First-principles data

1. ilmenite-type lithium metaniobate (R-3), Pd_Li, substitution level 1/8: GGA-PBEsol substitutional energy 5.1 eV
2. MgPt3O6 (Cmmm), Li_Mg, substitution level 1/4: HSE (remark: doubtful: it includes the strain energy of another functional's geometry) substitutional energy 2.4 eV
3. trilithium niobate (Li3NbO4) (I-43m), Mn_Li, substitution level 1/12: GGA-PBEsol substitutional energy 3.3 eV
4. Rh2PdSb (I4/mmm), Pt substituting for Rh, 1 in 16: TM (remark: doubtful: it includes the strain energy of another functional's geometry) substitutional energy 0.1 eV
5. δ-Pd2Al3 (P-3m1), Ag substituting for Pd, 1 in 18: PET-OMat-S (machine-learned potential) substitutional energy 1.8 eV
6. Pd6Ge2As (P31m), Al substituting for Ge, 1 in 12: PET-MAD-S 1.6 (machine-learned potential) substitutional energy -1.0 eV
7. Cd5Zn3Se6Te2 (R3m), In_Zn (site 1 of 3), substitution level 1/9: r²SCAN substitutional energy 0.7 eV
8. Cs2Li4AsSb (Pmm2), Pt substituting for Li (next to 1 As, 3 Li and 2 Sb), 1 in 16: r²SCAN substitutional energy 1.0 eV
9. Pd2AgSn (P4/mmm), Pt_Pd (next to 8 Pd and 4 Sn), substitution level 1/16: HSE (remark: doubtful: it includes the strain energy of another functional's geometry) substitutional energy 0.2 eV
10. ZrAu2 (I4/mmm), Pd_Au, substitution level 1/18: PET-OMAD-S (machine-learned potential) substitutional energy -0.5 eV
11. Ti8C3N2 (C2/m), Nb_Ti (next to 3 C and 1 N), substitution level 1/16: PET-OMat-S (machine-learned potential) substitutional energy 0.5 eV
12. Sc3InN4 (Cmmm), Zr substituting for Sc (site 3 of 3), 1 in 12: HSE (remark: doubtful: it includes the strain energy of another functional's geometry) substitutional energy 0.6 eV
13. MgMoN2 (P63/mmc), Au substituting for Mg, 1 in 8: r2SCAN+rVV10 (remark: doubtful: it includes the strain energy of another functional's geometry) substitutional energy 7.3 eV
14. Ca2Pt6Si3 (P31m), Sn_Si, substitution level 1/9: WC (remark: doubtful: it includes the strain energy of another functional's geometry) substitutional energy 1.3 eV
15. B2 CoFe (Pm-3m), Au_Fe, substitution level 1/16: GGA-PBEsol substitutional energy 0.7 eV
16. β-arsenic(III) telluride (R-3m), Bi_As, substitution level 1/14: rVV10 substitutional energy -0.4 eV
17. ScHfSb (P4/nmm), W_Sc, substitution level 1/8: r²SCAN substitutional energy 3.3 eV
18. Sr2MgRh4As3 (C222), Al substituting for As (4-fold site), 1 in 9: HSE substitutional energy 0.3 eV
19. In4GaAl2As7 (Cm), Ge_As (site 3 of 7), substitution level 1/21: PET-MAD-S 1.6 (machine-learned potential) substitutional energy 1.5 eV
20. LaYPd4Al2 (P-6m2), Cd_Al, substitution level 1/8: GGA-PBEsol substitutional energy 0.9 eV
21. InSnTe, Sb substituting for Sn in a sheet, 1 in 8: MACE-MPA-0 (machine-learned potential) substitutional energy 0.1 eV
22. HgIn2PbCl4 (C2/m), Cd_In, substitution level 1/6: r²SCAN substitutional energy 0.6 eV
23. Cd4STe3 (Pmm2), Bi_Te (site 2 of 2), substitution level 1/12: r²SCAN (remark: doubtful) substitutional energy 2.1 eV
24. Hf2Ti3VN6 (Pm), B substituting for N (next to 2 Hf, 2 Ti and 2 V), 1 in 12: r²SCAN (remark: doubtful: two programs disagree under PBEsol) substitutional energy 2.5 eV
25. Sr3ScFe2O9 (P-3m1), Ba_Sr (site 2 of 2), substitution level 1/9: r²SCAN substitutional energy 0.3 eV
26. BaTiO3 (Amm2), S substituting for O (next to 2 Ti), 1 in 24: r2SCAN+rVV10 substitutional energy 4.1 eV
27. W2SeTe3 (P-3m1), As_Se, substitution level 1/8: DFT-LDA (remark: doubtful: it includes the strain energy of another functional's geometry) substitutional energy 1.4 eV
28. Sc3AuIn2 (P4/mmm), Sn_In, substitution level 1/8: r²SCAN substitutional energy -0.1 eV
29. HfVS2Te2 (P2/m), Sb_Te, substitution level 1/8: r2SCAN+D3(BJ) substitutional energy 1.2 eV
30. MgCd2Hg2S5 (I-4m2), Al_Mg, substitution level 1/5: r2SCAN+SOC (remark: doubtful: it includes the strain energy of another functional's geometry) substitutional energy 1.2 eV
31. AuCuTeSe3 (P21/m), Po substituting for Te, 1 in 8: PET-MAD-S 1.6 (machine-learned potential) substitutional energy 0.5 eV
32. Mn2Ni3Si (P63/mmc), Al_Si, substitution level 1/6: GGA-PBEsol substitutional energy 0.8 eV